alpha-O in C2/m, at 3 GPa / HSE06+D3 / unit cell dimension a 5.447 Å / lattice constant b 3.096 Å / unit-cell edge length c 3.987 Å / ρ_calc 1.876 g/cm^3 / shortest bond length from O to its first coordination sphere 1.208 Å / distance from O to its farthest first-shell neighbor 1.208 Å [lab value: O2 (α, C2/m) at ambient pressure: density 1.53 g/cm³ (crystallographic)]
NaYRuH₆ in F4̄3m, -2.4% (111) biaxial strain / r²SCAN / mean atomic volume 9.2 Å³ per atom
BaCoO₂ in Cmcm / r²SCAN / maximum local spin moment 0.924 μ_B
Mg₂CdTe₂Se in Cmc2₁ / PET-OMAD-S (machine-learned potential) / ΔHf -0.77 eV/atom
bismuth tungstate (Bi₂WO₆) in Aea2, uniaxial strain ε = -0.75% along [010] / HSE06 / theoretical minimum direct energy gap 3.289 eV
Ca₂La₄Sn₂CN in I4/mmm / HSE06 / average DOS within approximately ±0.2 eV of the Fermi level 0.265 states/eV per atom
half-Heusler LiAlSi / LDA / longitudinal wave speed cL in a polycrystal 8.384 km s⁻¹ / polycrystalline shear wave velocity 5.259 km s⁻¹ / elastic Debye temperature θD 674.0 K
LaInS₂ in R3̄m / MACE-MPA-0 (machine-learned potential) / second-order elastic constant C44 11.83 GPa / Poisson's ratio (Voigt–Reuss–Hill average) 0.286 / longitudinal wave speed cL in a polycrystal 3.565 km s⁻¹ / polycrystalline shear wave velocity 1.950 km s⁻¹ / elastic Debye temperature θD 208.3 K
MoCu5 in Cmmm / PBEsol (remark: without LO-TO splitting) / highest-frequency Γ mode without LO–TO splitting 265 cm-1
LiSnBr3 in P21/m / HSE12s / theoretical E_gap 3.26 eV
Ba₄PBiO in I4mm / r²SCAN / mean atomic volume 35.2 Å³ per atom
CuIn₅ in P4/mmm / PET-OMat-S (machine-learned potential) / mean atomic volume 24.2 Å³ per atom